1. Co substituted for Ti at the (101) twin boundary in TiSi₂ (C54 structure), 1.24 solute atoms per nm², with a the shortest axis and c the longest: r²SCAN (remark: not checked against measurements) segregation energy from the same sort of site in bulk TiSi2 (negative if bound) (most stable site) -0.14 eV